{"formula": "Zn2Al2SnAs4Se", "sg": "I-4m2", "xc": "r²SCAN", "net spin moment [μ_B/atom]": 0.0}
{"formula": "Lu3BiMo2O12", "sg": "P2", "xc": "r²SCAN+U", "net spin moment [μ_B/atom]": 0.0}
{"formula": "Li2Lu2Y4N7", "sg": "R3m", "xc": "r²SCAN", "remark": "the magnetic order is undecided", "net spin moment [μ_B/atom]": 0.0}
{"formula": "LiTiWCo2As3", "sg": "P3m1", "xc": "r²SCAN", "net spin moment [μ_B/atom]": 0.0}
{"formula": "RaNiO3", "sg": "P6_3/mmc", "xc": "r²SCAN+U", "net spin moment [μ_B/atom]": 0.0}
{"formula": "Zn2SnGeN4", "sg": "I-42m", "xc": "r²SCAN+rVV10", "net spin moment [μ_B/atom]": 0.0}
{"formula": "La2ZrTiO4N2", "sg": "Pc", "xc": "r²SCAN", "net spin moment [μ_B/atom]": 0.0}
{"formula": "CaLa2O4", "sg": "I-42d", "xc": "r²SCAN", "net spin moment [μ_B/atom]": 0.0}
{"formula": "CuAu-ordered CuAlS2", "xc": "r²SCAN", "net spin moment [μ_B/atom]": 0.0}
{"formula": "Ag2BiZn2GaTe2O12", "sg": "I41/acd", "xc": "r²SCAN", "net spin moment [μ_B/atom]": 0.0}
{"formula": "TiF4", "sg": "I4/mmm", "xc": "optB86b-vdW", "net spin moment [μ_B/atom]": 0.0}
{"formula": "PbPtO2", "sg": "Imma", "xc": "r²SCAN", "net spin moment [μ_B/atom]": 0.0}
{"formula": "Pd2AgAu2", "sg": "Cmmm", "xc": "r²SCAN", "net spin moment [μ_B/atom]": 0.0}
{"formula": "CuHgInTe3", "sg": "C222_1", "xc": "HSE", "net spin moment [μ_B/atom]": 0.0}
{"formula": "Co13Al11", "sg": "P4/mmm", "xc": "r²SCAN", "net spin moment [μ_B/atom]": 0.2}
{"formula": "YZrNbB6", "sg": "P6mm", "xc": "r²SCAN", "net spin moment [μ_B/atom]": 0.0}